Simulation summary

We ran r2SCAN meta-GGA on Ba3SrB8S16 (P422) and found that its mean sound velocity (Debye average) is 3.01 km/s, its max. P-wave velocity VP over all directions is 7.10 km/s, its speed of the slowest acoustic mode in its slowest direction is 2.25 km/s, its Zac (polycrystalline) is 15.5 MRayl and its Cahill–Watson–Pohl κL,min at T = 300 K is 0.71 W/m·K.
When MgB₂C₂ (Pbcn, no. 60) is calculated with r2SCAN meta-GGA, the mean sound velocity (Debye average) is 6.49 km/s, the max. P-wave velocity VP over all directions is 16.10 km/s, the speed of the slowest acoustic mode in its slowest direction is 3.46 km/s, the Zac (polycrystalline) is 27.7 MRayl and the Cahill–Watson–Pohl κL,min at T = 300 K is 1.74 W/m·K.
When DyScOS₂ (P4/nmm, no. 129) is calculated with r2SCAN meta-GGA, the mean sound velocity (Debye average) is 3.11 km/s, the max. P-wave velocity VP over all directions is 5.95 km/s, the speed of the slowest acoustic mode in its slowest direction is 2.13 km/s, the Zac (polycrystalline) is 27.2 MRayl and the Cahill–Watson–Pohl κL,min at T = 300 K is 0.79 W/m·K.
When yttrium oxide (R3̄c, no. 167) is calculated with r2SCAN meta-GGA, the mean sound velocity (Debye average) is 4.01 km/s, the max. P-wave velocity VP over all directions is 7.30 km/s, the speed of the slowest acoustic mode in its slowest direction is 3.40 km/s, the Zac (polycrystalline) is 34.9 MRayl and the Cahill–Watson–Pohl κL,min at T = 300 K is 1.09 W/m·K.
When CsPbSb (Imm2, no. 44) is calculated with r2SCAN+rVV10, the mean sound velocity (Debye average) is 1.30 km/s, the max. P-wave velocity VP over all directions is 2.18 km/s, the speed of the slowest acoustic mode in its slowest direction is 1.01 km/s, the Zac (polycrystalline) is 12.6 MRayl and the Cahill–Watson–Pohl κL,min at T = 300 K is 0.20 W/m·K.
We ran r2SCAN meta-GGA on potassium uranate (Pbam, no. 55) and found that its mean sound velocity (Debye average) is 2.49 km/s, its max. P-wave velocity VP over all directions is 6.48 km/s, its speed of the slowest acoustic mode in its slowest direction is 1.79 km/s, its Zac (polycrystalline) is 22.1 MRayl and its Cahill–Watson–Pohl κL,min at T = 300 K is 0.69 W/m·K.
We ran r2SCAN meta-GGA on LiNbO3-type magnesium titanate and found that its mean sound velocity (Debye average) is 5.30 km/s, its max. P-wave velocity VP over all directions is 9.35 km/s and its Zac (polycrystalline) is 34.0 MRayl.
When Zn3InGaS5 (R3m) is calculated with r2SCAN+rVV10, the mean sound velocity (Debye average) is 2.66 km/s, the max. P-wave velocity VP over all directions is 5.13 km/s, the speed of the slowest acoustic mode in its slowest direction is 2.16 km/s, the Zac (polycrystalline) is 21.6 MRayl and the Cahill–Watson–Pohl κL,min at T = 300 K is 0.67 W/m·K.
We ran r2SCAN meta-GGA on CaZnF₄ (I4₁/a, no. 88) and found that its mean sound velocity (Debye average) is 2.30 km/s, its max. P-wave velocity VP over all directions is 5.92 km/s, its speed of the slowest acoustic mode in its slowest direction is 0.77 km/s, its Zac (polycrystalline) is 20.1 MRayl and its Cahill–Watson–Pohl κL,min at T = 300 K is 0.85 W/m·K.
We ran r2SCAN meta-GGA on Li₂AlF₅ (C2/m, no. 12) and found that its mean sound velocity (Debye average) is 3.77 km/s, its max. P-wave velocity VP over all directions is 8.29 km/s, its speed of the slowest acoustic mode in its slowest direction is 2.81 km/s, its Zac (polycrystalline) is 16.4 MRayl and its Cahill–Watson–Pohl κL,min at T = 300 K is 1.26 W/m·K.
When CsIn(CO₃)₂ (R3̄c, no. 167) is calculated with r2SCAN meta-GGA, the mean sound velocity (Debye average) is 2.44 km/s, the max. P-wave velocity VP over all directions is 5.02 km/s, the speed of the slowest acoustic mode in its slowest direction is 1.75 km/s, the Zac (polycrystalline) is 17.7 MRayl and the Cahill–Watson–Pohl κL,min at T = 300 K is 0.75 W/m·K.
We ran r2SCAN meta-GGA on vanadium pentoxide (Pmc2₁, no. 26) and found that its mean sound velocity (Debye average) is 2.74 km/s, its max. P-wave velocity VP over all directions is 7.66 km/s, its speed of the slowest acoustic mode in its slowest direction is 1.69 km/s, its Zac (polycrystalline) is 14.2 MRayl and its Cahill–Watson–Pohl κL,min at T = 300 K is 0.88 W/m·K.
When YbTiN₂ (R3̄m, no. 166) is calculated with r2SCAN meta-GGA (remark: metallic, and in good metals electrons carry most of the heat), the mean sound velocity (Debye average) is 4.63 km/s, the max. P-wave velocity VP over all directions is 6.99 km/s, the speed of the slowest acoustic mode in its slowest direction is 4.10 km/s, the Zac (polycrystalline) is 63.1 MRayl and the Cahill–Watson–Pohl κL,min at T = 300 K is 1.35 W/m·K.
When Mg₂RhB₆ (Cmmm, no. 65) is calculated with r2SCAN meta-GGA (remark: metallic, and in good metals electrons carry most of the heat), the mean sound velocity (Debye average) is 6.16 km/s, the max. P-wave velocity VP over all directions is 10.52 km/s, the speed of the slowest acoustic mode in its slowest direction is 4.29 km/s, the Zac (polycrystalline) is 39.8 MRayl and the Cahill–Watson–Pohl κL,min at T = 300 K is 1.69 W/m·K.
We ran r2SCAN+rVV10 on Li2HgSn (Fm-3m) (remark: metallic, and in good metals electrons carry most of the heat) and found that its mean sound velocity (Debye average) is 1.35 km/s, its max. P-wave velocity VP over all directions is 3.55 km/s, its speed of the slowest acoustic mode in its slowest direction is 0.55 km/s, its Zac (polycrystalline) is 21.8 MRayl and its Cahill–Watson–Pohl κL,min at T = 300 K is 0.44 W/m·K.
When NaTlB₂S₆ (P1, no. 1) is calculated with r2SCAN+rVV10, the mean sound velocity (Debye average) is 2.03 km/s, the max. P-wave velocity VP over all directions is 5.58 km/s, the speed of the slowest acoustic mode in its slowest direction is 1.26 km/s, the Zac (polycrystalline) is 12.7 MRayl and the Cahill–Watson–Pohl κL,min at T = 300 K is 0.53 W/m·K.